- vacant O site in a stack of non-crystalline HfO2 between TiN(001) contacts with 5.2×10¹⁴ more O atoms per cm², interface #1, 7.8 Å from the electrode's outermost atomic layer, in amorphous HfO2, CN = 4 (Hf), 8.6×10¹³/cm²: r2SCAN meta-GGA (remark: one site in one model; the defect moves or rebonds away from this site; includes another atom's leaving its site; includes a wider rearrangement of the stack; a lone defect's would differ; not checked against measurements) formation energy with the electron reservoir at the electrode Fermi level and O2 molecules as the atomic reservoir 2.04 eV, E_scav of this O onto an interior N site of the electrode, that N pushed towards or into the interface (negative = favourable) 2.52 eV, interface segregation energy of O from this site, nearer interface (negative if favourable) 0.20 eV